tetragonal ScAl2N3 (space group I-4m2, No. 119), uniaxial strain ε = +1% along [001] | DD-RSH-CAM | computed lowest direct bandgap 4.276 eV
trigonal ScY3Ga2N6 (space group P3m1, No. 156), in the ScIn3Ga2N6 lattice | r2SCAN meta-GGA | computed lowest direct bandgap 2.254 eV
monoclinic AgLiCdO2 (space group C2/m, No. 12) | r²SCAN+D4 | computed lowest direct bandgap 0.298 eV
orthorhombic Tl3VO4 (space group Imm2, No. 44), uniaxial [100] strain of +1.5%, laterally clamped | MN12-SX | computed lowest direct bandgap 3.800 eV
cubic InNbO4 (space group F-43m, No. 216), in the YNbO4 lattice | DFT (PBEsol) | computed lowest direct bandgap 3.923 eV
orthorhombic Sc6InN7 (space group Immm, No. 71) | rVV10 | computed lowest direct bandgap 0.509 eV
Ag2HgZrS2TeSe (space group P1) | TPSSh | computed lowest direct bandgap 1.182 eV
tetragonal NaLiSe (space group P4_2/mmc, No. 131) | HSE06 hybrid DFT | computed lowest direct bandgap 3.477 eV